DFT results

compound, system, theory, remark, reverse barrier [eV]
"clean Si(001)-2x1, rebonded SB-stepped", "reaction SiH2Cl2(g) → SiHCl2* + H* (dissociative adsorption) at two neighbouring rebonded atoms at a step's foot (bare Si and bare Si), 4.73 nm² surface cell", HSE06-D3(BJ)//r²SCAN+rVV10, "r2SCAN+rVV10 missed its lab check on barriers; a structure isn't fully relaxed; the steps were kept buckled, though a level form with spins is lower in some methods", 2.05